Computed values

## Cs2Li3I5 in C2/m
r2SCAN+rVV10 results
K$_0$: 14 GPa